Computed values

In the lab, HfO2 (phase not stated) shows a static permittivity of 25 (gate dielectric). HfO₂ in I4/m was studied in PBE0, where its static ε_r equals 13.

Sn₂Cu₄Sr in I4/mcm was studied in r²SCAN, where its enthalpy of formation equals -0.2 eV atom⁻¹.

Within strained cells' stresses (r2SCAN), Sn₂SbTe₂ in R3m (temperature: 300, bands: hse06, carriers: electrons, doping: 19) is found to have an AMSET input longitudinal modulus of 56 GPa.

AgGeSbO₅ in Pna2₁ was studied in r2SCAN+rVV10, where its atomic volume equals 14 Å3/atom.

Within HSE, SrB₆O₄N₄ in C2/c is found to have a calculated band gap of 6.1 eV.

Within r2SCAN+rVV10, the (112̄0) surface of PF₃ in P6₃mc is found to have a specific surface energy of 0.1 J m⁻².

PtPdSe₂ in R3m was studied in rev-vdW-DF2, where its magnetic moment per atom equals 0.0 Bohr magnetons per atom.

Nb₃KO₆F₃ in C2 was studied in GGA-PBEsol, where its mass per unit volume equals 4.16 g/cm^3, its energy relative to the most stable decomposition products equals 17 meV atom⁻¹ and its N(E_F) equals 0.23 per eV per atom.

In experiments on AlCuTe2 (chalcopyrite, I-42d), the density is 5.5 g/cm³. Within r2SCAN+rVV10, AlCuTe₂ in Pmc2₁ is found to have a mass per unit volume of 5.31 g/cm^3, an energy relative to the most stable decomposition products of 11 meV atom⁻¹ and an atomization energy per atom of 3.59 eV atom⁻¹.

Within r2SCAN+U, Reuss's bound at 300 K, Mo₂Er₂O₇ in P2₁ is found to have a r2SCAN+U Reuss bulk modulus B_R at 300 K of 149.4 GPa.

MoBO₃ in R3̄c was studied in PBE0, where its maximum local magnetic moment equals 1.77 μB, its saturation magnetic polarisation J_s equals 0.00 T and its magnetic energy difference ΔE = E_other − E_FM (lowest-energy other order) equals -26 meV per magnetic atom.

Within RPBE, InAlO3 in Pnma (compare: mixture) is found to have a volume V from the Hammer–Hansen–Nørskov functional (RPBE) of 10.40 Å3/atom and a RPBE enthalpy of formation ΔH_f at 0 K of -2.014 eV atom⁻¹.